First-principles data

rev-vdW-DF2 run on Cs2Ta3I6Cl3 (R-3) (remark: the crystal is unstable) finished: energy required to liberate iodine as a solid = 0.52 eV per I atom
r²SCAN+rVV10 run on LiHfI4 (#2) (remark: the crystal is unstable) finished: energy required to liberate iodine as a solid = 1.17 eV per I atom
r²SCAN+rVV10 run on Mg2ZrI6 (#156) (remark: the crystal is unstable) finished: energy required to liberate iodine as a solid = 1.40 eV per I atom